RbMnSe2 (space group I-4m2) | PBEsol+DMFT | maximum dynamically screened moment of a d shell in the paramagnetic state 3.742 μ_B | highest instantaneous on-site magnetic moment of the d electrons 3.915 μ_B
MgNi2Si2 (space group I4/mmm, No. 139), (100)-oriented surface, 5.7-Å-thick slab | PBEsol+DMFT | maximum dynamically screened moment of a d shell in the paramagnetic state 0.032 μ_B | highest instantaneous on-site magnetic moment of the d electrons 0.959 μ_B | quasiparticle mass enhancement 1.114